Computed values

formula  space group  functional  remark  highest-frequency Γ mode without LO–TO splitting [1/cm]
YBiSSe2  R3m  PET-OMat-S+D3(BJ) (machine-learned potential)  without LO-TO splitting  249